First-principles data

When gaseous Te(SH) (name: (sulfanyl)tellurium) is calculated with G0W0@ωB97X-D3(BJ)//ωB97X-D3(BJ) (remark: not checked against measurements), the vertical ionization energy from occupied level 7 (counted from the HOMO, degenerate levels as one) is 11.9 eV, the vertical ionization energy from occupied level 8 (counted from the HOMO, degenerate levels as one) is 14.4 eV, the vertical ionization energy from occupied level 9 (counted from the HOMO, degenerate levels as one) is 18.3 eV, the vertical ionization energy from occupied level 10 (counted from the HOMO, degenerate levels as one) is 19.2 eV and the vertical ionization energy from occupied level 11 (counted from the HOMO, degenerate levels as one) is 23.4 eV. When gaseous Nb(NtBu)Br2 (name: dibromo(tert-butylimido)niobium) is calculated with G0W0@ωB97X-D3(BJ)//ωB97X-D3(BJ) (remark: not checked against measurements), the vertical ionization energy from occupied level 7 (counted from the HOMO, degenerate levels as one) is 11.1 eV, the vertical ionization energy from occupied level 8 (counted from the HOMO, degenerate levels as one) is 11.9 eV, the vertical ionization energy from occupied level 9 (counted from the HOMO, degenerate levels as one) is 12.4 eV, the vertical ionization energy from occupied level 10 (counted from the HOMO, degenerate levels as one) is 12.6 eV, the vertical ionization energy from occupied level 11 (counted from the HOMO, degenerate levels as one) is 12.9 eV and the vertical ionization energy from occupied level 12 (counted from the HOMO, degenerate levels as one) is 13.5 eV.